Within EAM (force field), monoclinic TiW (space group No. 11) (under biaxial strain of +1.5% in the (001) plane, other dimensions fixed) is found to have a strain energy of 9.940 meV/atom and a mean in-plane normal stress in the tension-positive convention of 6.110 GPa.
Within GGA-PBE, rhombohedral B2NP (space group No. 160) is found to have a formation energy per atom of -0.26 eV atom⁻¹.
zinc-blende AlAs (space group F-43m) (+0.75% biaxial strain in the (001) plane) was studied in GGA-PBEsol, where its strain energy equals 0.821 meV/atom and its mean in-plane normal stress in the tension-positive convention equals 0.785 GPa.
Within GGA-PBEsol, 2H-AgInO2 (space group P63/mmc) (remark: doubtful) is found to have a static k value of 9.0.
orthorhombic Ba2SrZr3O9 (space group No. 25) was studied in MACE-MPA-0 (machine-learned potential), where its V/N equals 15.2 Å^3/atom.
tetragonal CdFeO2 (space group No. 123) (4.5 GPa) was studied in LAK, where its density of states N(E) averaged over approximately EF ± 0.2 eV equals 0.244 states/eV per atom, its Fermi velocity averaged over the Fermi surface equals 4.226 10⁵ m/s, its electron spin polarization in an energy window around EF equals -54.34 % and its highest spin moment of any atom equals 3.532 Bohr magnetons.
Within GGA-PBEsol, W3Mo2 (space group Fmmm) (-2% biaxial strain in the (001) plane) is found to have a V/N of 15.2 Å^3/atom.
Within HSE, 1T-SnSe2 (space group No. 164) (-0.75% [0001] uniaxial strain) is found to have a calculated bandgap of 0.80 eV. Measurements on unstrained SnSe2 (P-3m1) find a band gap of 1.02 eV.
trigonal YScInN3 (space group No. 156) (-2.4% (11-20) biaxial strain) was studied in revPBE, where its calculated minimum direct energy gap equals 2.062 eV.
tetragonal SrCaTa2O6 (space group No. 121) (12 GPa) was studied in DFT-LDA, where its density of states N(E) averaged over approximately EF ± 0.2 eV equals 0.263 states/eV per atom.
Within PBE+U, CaNiSnO4 (space group Pnma) is found to have a highest spin moment of any atom of 1.770 Bohr magnetons.
Within GGA-PBE, hexagonal Na2OsSe4 (space group No. 189) is found to have a formation energy per atom of -0.34 eV atom⁻¹.
Within PET-OMat-S (machine-learned potential), orthorhombic In2SbCl (space group No. 31) (-1% [010] uniaxial strain) is found to have a V/N of 31.1 Å^3/atom.
MnFe2Co4Ni5 (space group Pmmm) (at 4 GPa) was studied in AM05, where its calculated bandgap equals 0.00 eV.
hexagonal Ca5ZnO6 (space group No. 187) was studied in r²SCAN, where its lattice parameter a equals 3.949 Å, its unit cell dimension c equals 13.99 Å, its ρ equals 3.179 g cm⁻³, its mean nearest-neighbour distance equals 2.222 Å, its shortest bond length from Zn to its first coordination sphere equals 2.140 Å and its distance from zinc to the furthest atom in its first coordination sphere equals 2.280 Å.
monoclinic NbSnS4 (space group No. 10) was studied in optB88-vdW, where its density of states N(E) averaged over approximately EF ± 0.2 eV equals 0.441 states/eV per atom.